Simulation summary

compound	space group	functional	net magnetization [μ_B/atom]
Cu₂BeF₆	Pnma, no. 62	GGA-PBEsol	0.00
NpTc₃C	Pm3̄m, no. 221	r2SCAN meta-GGA	0.23
Ba₂CuPO	P6₃/mmc, no. 194	r2SCAN meta-GGA	0.00
Na₂AlRhO₄	C2/m, no. 12	r2SCAN+rVV10	0.00